First-principles data

RbNaTlF3 (P21/m) | r2SCAN + spin-orbit coupling | valence-band spin-splitting energy: 0.00 meV | α (VB spin splitting): 0.00 eV Å | SOC-induced conduction-band spin splitting: 0.00 meV | linear spin-splitting coefficient of the conduction band: 0.00 eV Å
Sr2OsN4 (P21/m) | r2SCAN + spin-orbit coupling | valence-band spin-splitting energy: 0.00 meV | α (VB spin splitting): 0.00 eV Å | SOC-induced conduction-band spin splitting: 0.00 meV | linear spin-splitting coefficient of the conduction band: 0.00 eV Å
SrGa2SnO6 (R-3) | r2SCAN + spin-orbit coupling | valence-band spin-splitting energy: 0.00 meV | α (VB spin splitting): 0.00 eV Å | SOC-induced conduction-band spin splitting: 0.00 meV | linear spin-splitting coefficient of the conduction band: 0.00 eV Å
NaBeAsO$_4$ (I$\bar{4}$) | r2SCAN + spin-orbit coupling | valence-band spin-splitting energy: 0.00 meV | SOC-induced conduction-band spin splitting: 0.00 meV
NaLi$_2$YSb$_2$ (P$\bar{3}$m1) | r2SCAN + spin-orbit coupling | valence-band spin-splitting energy: 0.00 meV | α (VB spin splitting): 0.00 eV Å | SOC-induced conduction-band spin splitting: 0.00 meV | linear spin-splitting coefficient of the conduction band: 0.00 eV Å
AgInSiS4 (I-4) | r2SCAN + spin-orbit coupling | valence-band spin-splitting energy: 0.00 meV | SOC-induced conduction-band spin splitting: 0.00 meV
Ba$_2$YInSe$_5$ (Cmc2$_1$) | r2SCAN + spin-orbit coupling | valence-band spin-splitting energy: 1 meV | α (VB spin splitting): 0.13 eV Å | SOC-induced conduction-band spin splitting: 0.00 meV | linear spin-splitting coefficient of the conduction band: 0.14 eV Å
IrSi$_3$P$_2$ (P1) | r2SCAN + spin-orbit coupling | valence-band spin-splitting energy: 40 meV | SOC-induced conduction-band spin splitting: 3 meV | linear spin-splitting coefficient of the conduction band: 0.25 eV Å
RbAg2AsS4 (I-42m) | r2SCAN + spin-orbit coupling | valence-band spin-splitting energy: 0.00 meV | SOC-induced conduction-band spin splitting: 0.00 meV
CdAsSe2Cl (C2/m) | r2SCAN + spin-orbit coupling | valence-band spin-splitting energy: 0.00 meV | α (VB spin splitting): 0.00 eV Å | SOC-induced conduction-band spin splitting: 0.00 meV | linear spin-splitting coefficient of the conduction band: 0.00 eV Å
C16H12N2O8Zn (Fdd2) | r2SCAN + spin-orbit coupling | valence-band spin-splitting energy: 1 meV | SOC-induced conduction-band spin splitting: 0.00 meV
CsLi$_2$BaCl$_5$ (P4/mmm) | r2SCAN + spin-orbit coupling | valence-band spin-splitting energy: 0.00 meV | α (VB spin splitting): 0.00 eV Å | SOC-induced conduction-band spin splitting: 0.00 meV | linear spin-splitting coefficient of the conduction band: 0.00 eV Å
Na$_2$TeI$_6$ (R$\bar{3}$) | r2SCAN + spin-orbit coupling | valence-band spin-splitting energy: 0.00 meV | α (VB spin splitting): 0.00 eV Å | SOC-induced conduction-band spin splitting: 0.00 meV | linear spin-splitting coefficient of the conduction band: 0.00 eV Å
Rb$_4$La$_3$BiS$_8$ (R$\bar{3}$m) | r2SCAN + spin-orbit coupling | valence-band spin-splitting energy: 0.00 meV | α (VB spin splitting): 0.00 eV Å | SOC-induced conduction-band spin splitting: 0.00 meV | linear spin-splitting coefficient of the conduction band: 0.00 eV Å
Rb3KCdCl6 (R-3c) | r2SCAN + spin-orbit coupling | valence-band spin-splitting energy: 0.00 meV | α (VB spin splitting): 0.00 eV Å | SOC-induced conduction-band spin splitting: 0.00 meV | linear spin-splitting coefficient of the conduction band: 0.00 eV Å
Ge3(BF4)F5 (P21/c) | r2SCAN + spin-orbit coupling | valence-band spin-splitting energy: 0.00 meV | α (VB spin splitting): 0.00 eV Å | SOC-induced conduction-band spin splitting: 0.00 meV | linear spin-splitting coefficient of the conduction band: 0.00 eV Å
C$_6$H$_6$Br$_2$ (P3$_2$21) | r2SCAN + spin-orbit coupling | valence-band spin-splitting energy: 7 meV | α (VB spin splitting): 0.12 eV Å | SOC-induced conduction-band spin splitting: 2 meV
Mg$_3$Se$_2$S (Cc) | r2SCAN + spin-orbit coupling | valence-band spin-splitting energy: 0.00 meV | SOC-induced conduction-band spin splitting: 0.00 meV
Li$_9$Mg$_3$(PO$_4$)$_4$F$_3$ (P6$_3$) | r2SCAN + spin-orbit coupling | valence-band spin-splitting energy: 0.00 meV | SOC-induced conduction-band spin splitting: 0.00 meV
β-CsSnBr$_3$ | r2SCAN + spin-orbit coupling | valence-band spin-splitting energy: 0.00 meV | α (VB spin splitting): 0.00 eV Å | conduction-band split-off energy: 0.48 eV | SOC-induced conduction-band spin splitting: 0.00 meV | linear spin-splitting coefficient of the conduction band: 0.00 eV Å
Na4AgAuAs2 (C2/m) | r2SCAN + spin-orbit coupling | valence-band spin-splitting energy: 0.00 meV | α (VB spin splitting): 0.00 eV Å | SOC-induced conduction-band spin splitting: 0.00 meV | linear spin-splitting coefficient of the conduction band: 0.00 eV Å
RaSe$_2$ (C2/c) | r2SCAN + spin-orbit coupling | valence-band spin-splitting energy: 0.00 meV | α (VB spin splitting): 0.00 eV Å | SOC-induced conduction-band spin splitting: 0.00 meV | linear spin-splitting coefficient of the conduction band: 0.00 eV Å
C$_{13}$H$_{18}$BrClO$_3$ (P2$_1$) | r2SCAN + spin-orbit coupling | valence-band spin-splitting energy: 0.00 meV | SOC-induced conduction-band spin splitting: 1 meV
Cs$_2$BaThSe$_4$ (P2/m) | r2SCAN + spin-orbit coupling | valence-band spin-splitting energy: 0.00 meV | α (VB spin splitting): 0.00 eV Å | SOC-induced conduction-band spin splitting: 0.00 meV | linear spin-splitting coefficient of the conduction band: 0.00 eV Å
Ac2SbH3 (C2/m) | r2SCAN + spin-orbit coupling | valence-band spin-splitting energy: 0.00 meV | α (VB spin splitting): 0.00 eV Å | SOC-induced conduction-band spin splitting: 0.00 meV | linear spin-splitting coefficient of the conduction band: 0.00 eV Å
Y$_2$MgF$_8$ (C2/m) | r2SCAN + spin-orbit coupling | valence-band spin-splitting energy: 0.00 meV | α (VB spin splitting): 0.00 eV Å | SOC-induced conduction-band spin splitting: 0.00 meV | linear spin-splitting coefficient of the conduction band: 0.00 eV Å
Sr2CaF6 (Immm) | r2SCAN + spin-orbit coupling | valence-band spin-splitting energy: 0.00 meV | α (VB spin splitting): 0.00 eV Å | SOC-induced conduction-band spin splitting: 0.00 meV | linear spin-splitting coefficient of the conduction band: 0.00 eV Å
C$_8$H$_{14}$O$_{10}$S$_2$ (P2$_1$) | r2SCAN + spin-orbit coupling | valence-band spin-splitting energy: 0.00 meV | SOC-induced conduction-band spin splitting: 0.00 meV
SrLa2Se4 (Cmcm) | r2SCAN + spin-orbit coupling | valence-band spin-splitting energy: 0.00 meV | α (VB spin splitting): 0.00 eV Å | SOC-induced conduction-band spin splitting: 0.00 meV | linear spin-splitting coefficient of the conduction band: 0.00 eV Å
Zn$_2$P$_2$S$_6$ (P$\bar{1}$) | r2SCAN + spin-orbit coupling | valence-band spin-splitting energy: 0.00 meV | α (VB spin splitting): 0.00 eV Å | SOC-induced conduction-band spin splitting: 0.00 meV | linear spin-splitting coefficient of the conduction band: 0.00 eV Å
PtSiS (P2$_1$3) | r2SCAN + spin-orbit coupling | valence-band spin-splitting energy: 83 meV | SOC-induced conduction-band spin splitting: 10 meV
KLiMg2Br6 (C2/c) | r2SCAN + spin-orbit coupling | valence-band spin-splitting energy: 0.00 meV | α (VB spin splitting): 0.00 eV Å | SOC-induced conduction-band spin splitting: 0.00 meV | linear spin-splitting coefficient of the conduction band: 0.00 eV Å